Computed values

* SnCuTi₂ (P4/mmm): r²SCAN theoretical density 6.92 g/cm3, E_hull (compound itself excluded from the hull) 36 meV atom⁻¹, cohesive energy Ec 4.41 eV per atom, electronic DOS g(EF) 0.28 per eV per atom
* ScAuMgSiS₄ (C2/m): r2SCAN+rVV10 magnetization M 0.00 μB per atom
* V₂LaRaO₆ (P4/nmm): r2SCAN+U shear modulus G 100 GPa, Young's modulus 251 GPa
* SnSr₃OS₄ (Pnma): r²SCAN computed smallest direct band-gap energy Eg,dir 2.51 eV
* VSnPt₂Se₆ (P1): r2SCAN+rVV10 (remark: the magnetic order is undecided) maximum magnetic moment on an individual atom 1.98 μB, spontaneous magnetization 0.00 T, magnitude of the spin polarization at the Fermi level 0.00 %, energy gain of the FM state over the most stable alternative spin configuration -36 meV per magnetic atom
* CoLaC (P4₂/mmc), double counting: fixed, bands: pbesol, kelvin: 600: PBEsol+DMFT at 600 K with a fixed double counting, paramagnetic Eg (DMFT, paramagnetic) 0.0 eV, DMFT quasiparticle mass enhancement m*/mb 2.23, coefficient of the T-linear electronic heat capacity per formula unit in DMFT 18.2 mJ/(mol K²), largest long-time local moment (z component, paramagnetic DMFT) 0.65 μB, largest equal-time local moment along one axis in DMFT 1.54 μB
* InCuHf (F4̄3m): GGA-PBEsol incompressibility 118 GPa
* LiGe (R3̄m): r²SCAN theoretical density 3.66 g/cm3, E_hull (compound itself excluded from the hull) 83 meV atom⁻¹, cohesive energy Ec 2.95 eV per atom, electronic DOS g(EF) 0.11 per eV per atom; vs measured: LiGe (I41/a): density = 3.75 g/cm³
* Mg3NiPd12B2 (R3m): GGA-PBEsol theoretical density 9.40 g/cm3, E_hull (compound itself excluded from the hull) 34 meV atom⁻¹, electronic DOS g(EF) 0.45 per eV per atom
* NbNiYO₅ (Pbam): r2SCAN+U computed smallest direct band-gap energy Eg,dir 1.91 eV
* NiHfS3 (Pnma): r2SCAN+rVV10 atomic volume 18.6 Å³/atom
* Hf4Nb2Fe7 (R-3m): r²SCAN incompressibility 149 GPa
* Mo₂Ta₂C₃ (111) surface (P4/nmm): r²SCAN surface energy σ 1.96 J m-2
* ZnGe₂P₂ (F222): r2SCAN+rVV10 magnetization M 0.00 μB per atom
* Ni2N3O3F7 (Cm): r2SCAN+rVV10 incompressibility 64 GPa
* CoBa₄S₅ (Pnma): r²SCAN atomic volume 29.3 Å³/atom
* Ga2Si2O7 (C2/m): r²SCAN formation energy per atom -2.54 eV per atom
* BeY₂O₄ (I4/mmm): HSE computed smallest direct band-gap energy Eg,dir 4.48 eV
* SnFe₂CuC₂O₄F₁₂ (203̄) surface (C2/c): r2SCAN+rVV10 (remark: may be polar) surface energy σ 0.54 J m-2
* Ga₆S₁₁ (P1), nonmagnetic calculation: r2SCAN+rVV10 formation energy per atom -0.69 eV per atom
* TiCr₂O₆ (P4₂/mnm): r2SCAN+U maximum magnetic moment on an individual atom 1.88 μB, spontaneous magnetization 0.53 T, magnitude of the spin polarization at the Fermi level 100 %, energy gain of the FM state over the most stable alternative spin configuration 52 meV per magnetic atom
* ZnSi2O5 (P21): r2SCAN+rVV10 theoretical density 3.24 g/cm3, E_hull (compound itself excluded from the hull) 20 meV atom⁻¹, cohesive energy Ec 5.90 eV per atom
* melanothallite (Cu₂OCl₂): r2SCAN+U maximum magnetic moment on an individual atom 0.62 μB, spontaneous magnetization 0.00 T, energy gain of the FM state over the most stable alternative spin configuration -13 meV per magnetic atom; vs measured: ordered moment = 0.64 μB (for Cu, powder neutron diffraction)
* RuLu₂O₅ (C2/m): r²SCAN atomic volume 12.5 Å³/atom
* In₂BiYO₆ (R3): r2SCAN+rVV10 magnetization M 0.00 μB per atom
* Ga₂CoSe₃ (C2/m): r2SCAN+rVV10 formation energy per atom -0.37 eV per atom
* CoCr₂P₃ (101) surface (Pnma): r²SCAN surface energy σ 1.69 J m-2
* ZnFeZr₂ (Fm3̄m): GGA-PBEsol formation energy per atom -0.17 eV per atom
* AlMn₈Ti₇ (Pm3̄m), double counting: fixed, bands: r2scan, kelvin: 600: r2SCAN+DMFT at 600 K with a fixed double counting, paramagnetic Eg (DMFT, paramagnetic) 0.0 eV, largest long-time local moment (z component, paramagnetic DMFT) 0.69 μB, largest equal-time local moment along one axis in DMFT 2.01 μB
* PbPdNd₂ (Pnma): r²SCAN formation energy per atom -0.72 eV per atom
* CuNi₂Co (Fm3̄m): r²SCAN atomic volume 11.0 Å³/atom
* Ru₃P₄ (Pmn2₁): r2SCAN+rVV10 theoretical density 6.99 g/cm3, E_hull (compound itself excluded from the hull) 144 meV atom⁻¹, cohesive energy Ec 5.42 eV per atom, electronic DOS g(EF) 0.50 per eV per atom